Simulation summary

Compound & Space group & Method & Bulk modulus [GPa] \\
\hline
Mg3Cd3S3Te2Se & P31m & DFT-PBE & 44 \\